DFT results

At the LAK on r²SCAN geometries level, an O atom (bonded to 1 In and 2 Ga; 2.69 Å from the defect) at an O vacancy (charge 0; the missing O was bonded to 2 Ga and 1 Zn; nearest metals Ga at 1.6 Å, Ga at 1.7 Å, Zn at 2.6 Å, Ga at 3.3 Å and Zn at 3.5 Å) in low-density a-InGaZnO4 (ρ = 5.24 g/cm³) (remark: such values missed their lab check; a learned potential made the glass) shows a ¹⁷O quadrupole coupling C_Q (eQV_zz/h) of 5.48 MHz.